Computed values

compound; space group; system; functional; remark; result
6H-germanium carbide; P6₃mc, hexagonal; initial space group P63mc, form 2; PBE0@PBE; -; computed energy band gap 3.54 eV
VTaSe₂S₂; -; atomically thin sheet, in the TaSnSe₂S₂ lattice; PW91; -; work function 5.32 eV
GaAl2P3; Cc; +3.6% biaxial strain in the (010) plane, other dimensions held; PET-MAD-S 1.6+D3(BJ) (machine-learned potential); -; "strain energy 30.92 meV atom⁻¹; mean in-plane normal stress in the tension-positive convention 6.295 GPa"
In2AlP2As; Imm2; -3% uniaxial strain along [010]; GLLB-SC; -; computed energy band gap 1.96 eV
MoSSe; -; atomically thin sheet, -0.75% in-plane uniaxial strain perpendicular to the shortest lattice vector; DFT-PBEsol; -; "hole effective mass (harmonic mean over directions) 0.671 m₀; strain energy 0.759 meV atom⁻¹; uniaxial stress (tension positive) -0.944 N/m"
RuNbSr₂O₆; I4/m, tetragonal; -; r2SCAN+rVV10; -; total magnetic moment per atom 0.10 μB per atom
Sb2Se3; Pnma; -; PBE+D3(BJ); -; hole effective mass (harmonic mean over directions) 0.416 m₀
CaH₂GeO₄; I-42d, tetragonal; -; DFT-PBEsol; -; computed energy band gap 4.26 eV
Sn₂GePb; P3m1, trigonal; -; DFT (LDA); -; "density of states within about 0.2 eV of the Fermi energy 0.254 states/eV per atom; mean Fermi velocity ⟨v_F⟩ 4.077 10⁵ m/s"
Ruddlesden–Popper Ta₂SrLi₂O₇; I4/mmm, tetragonal; +1.2% biaxial strain parallel to (001); SevenNet-l3i5 (machine-learned potential); without LO-TO splitting; ω_max(Γ) 767 1/cm
MgTi4O8; R-3m; +1.5% biaxial strain in the (0001) plane; DFT-PBEsol; -; "lattice constant a 6.044 Å; c-axis length 13.92 Å; theoretical density 3.888 g/cm^3; mean nearest-neighbor separation 2.007 Å; distance from magnesium to the closest atom in its first coordination shell 2.162 Å; maximum first-shell Mg–neighbour separation r_max 2.162 Å"
BiCoTi; F-43m, cubic; -; DFT-r2SCAN; -; volume 17.9 Å³ per atom